Simulation summary

Compound & Symmetry & System & Method & Remark & Result \\
\hline
VGa3(100) slab & I4/mmm, #139 & 9.2 Å film & DFT (PBEsol) & - & computed bandgap energy 0.00 eV \\
Ta2Nb2Ru(110) slab & I4/mmm, #139 & 9.0 Å film & hybrid DFT (HSE06) & - & computed bandgap energy 0.00 eV \\
Ni2AuZn & - & (100) film, about 8 Å thick (on the ordered crystal's own axes), with Cu for the outermost Au & hybrid DFT (HSE06) & - & computed bandgap energy 0.00 eV \\
Ca5Ir3O12 & P-62m & - & vdW-DF-cx & - & density of states within about 0.4 eV of the Fermi energy 0.523 states/eV per atom \\
Zn3Se2Te & P3m1, #156 & Cl_Se (site 1 of 2), 1 in 8 & DFT (PBEsol) & - & energy of substitution 1.01 eV \\
Mn2Zn5Ga & Pbam, #55 & V_Zn^0 (site 3 of 3), 32-atom cell, from the pure elements & PET-OMat-S (machine-learned potential) & - & formation enthalpy 1.02 eV \\
HfPt5Al & P4/mmm, #123 & Al_i^0, 28-atom cell, from the pure elements & PET-OMat-S (machine-learned potential) & - & formation enthalpy -2.16 eV \\
SrIrIn2 & Cmcm & Ba substituting for Sr, 1 in 8 & DFT (r2SCAN) & - & unit cell dimension a 4.376 Å; b 11.08 Å; c lattice constant 8.073 Å; average distance from the dopant site to its 13 nearest neighbors 3.500 Å; volume change per atom 0.995 % \\
Ca5PdAg4 & P4/mmm & - & MVS & - & density of states within about 0.2 eV of the Fermi energy 0.617 states/eV per atom \\
ordered Sc0.75In0.25N(100) slab & I4/mmm, #139 & 4.5 Å film & LAK & - & CBM depth below vacuum 2.46 eV \\
TiIrAl2 & - & (100) film, about 8 Å thick, with Pt for the outermost Al & DFT-LDA & - & density of states within about 0.2 eV of the Fermi energy 0.542 states/eV per atom \\
Sc3TiIr4(110) slab & P4/mmm, #123 & 6.6 Å film & HISS & doubtful: it includes the strain energy of another functional's geometry & surface energy σ 2.31 J m⁻² \\